Crystal  System  Functional  Remark  Initial-state Zn 1s core-level shift (CLS) from the mean Zn binding energy in the defect-free film [eV]  Zn 1s BE shift (initial state only, same atom, defective minus pristine) [eV]
amorphous form of InGaZnO4  Zn atom (neighbours O at 1.94, 2.02, 2.08 and 2.24 Å; H at 1.78 Å; nearest metal Zn at 2.93 Å; 1.78 Å from the defect) at interstitial H (charge -1; as H on metal; nearest metals Zn at 1.8 Å, Ga at 1.8 Å, In at 2.1 Å, In at 2.7 Å and Zn at 3.1 Å)  DFT (r2SCAN)  not checked against measurements; a learned potential made the glass; usually not the lowest form at this charge; without the cell's charged background, about 0.2 eV higher per unit of positive charge; with the core hole its sign may differ  -0.41  -0.27